Computed values

Formula & System & Method & Remark & O 1s core-electron binding energy shift (ΔCEBE) relative to O bound to O in an isolated O₃ molecule [eV] & Final-state contribution to the O 1s core-level shift relative to O bonded to O in gas-phase O₃ [eV] \\
\hline
α-cristobalite SiO₂(101) surface with 4.9 single silanol groups per nm² & O atom (in C13H17O4Zr; bonded to C and O; accepting an H bond from O; one of 2 alike) of the adsorbed product of the step O-Zr(MeCp)2(OMe)* + O3 → O-Zr(MeCp)(OMe)(MeCpO3)* (earlier: Zr(MeCp)2Me(OMe) binds at O-H and loses Me as CH4), coverage 0.61 per nm² & r2SCAN ΔSCF on r2SCAN+rVV10 geometries & not checked against measurements; the product may have lower forms; less sure, as electrons probably drifted into a level that the hole pulls down & -2.45 & -2.11 \\